DFT results

HSE06+D3 gives YOBr (yttrium oxybromide) (P4/nmm, No. 129) a calculated Eg of 5.82 eV. HSE06 predicts that Fe3Rh (Fm-3m, No. 225) has a calculated Eg of 0.00 eV. LDA+U+SOC gives a sheet of PuCl3 a calculated Eg of 2.11 eV. r2SCAN gives Cr2Ru (Fd-3m, No. 227) (at 1.5 GPa) a calculated Eg of 0.00 eV. HSE06+D3 gives C20H8N2S4 (P21/c) (at 2 GPa) a calculated Eg of 2.60 eV. PBEsol gives L12 CoPt3 (-1.5% uniaxial strain along [110]) a calculated Eg of 0.00 eV. PBEsol predicts that Ni7AgIn4 (Imm2, No. 44) (at 10 GPa) has a calculated Eg of 0.00 eV. r2SCAN gives MgBeMn2Te4 (Cm, No. 8) (+4.5% uniaxial strain along [010], other dimensions held) a calculated Eg of 2.01 eV. LC-ωPBE predicts that CaS2C2O6H6 (R-3) has a calculated Eg of 12.19 eV. HSE06 predicts that Al7NP3As3 (R3m) (on the lattice of Ga7NP3As3) has a calculated Eg of 0.88 eV. r2SCAN predicts that BaSr2Ti3O9 (P-3m1) (+2.4% uniaxial strain along [11-20], other dimensions held) has a calculated Eg of 2.11 eV. HISS predicts that LaHgPb (P63mc, No. 186) (on the lattice of EuHgPb) has a calculated Eg of 0.00 eV.